DFT results

Crystal; Symmetry; Method; Lowest Γ-point phonon frequency excluding acoustic modes (imaginary reported as negative) [cm^-1]
NbZr2Zn3; P4/mmm; HISS; 110.2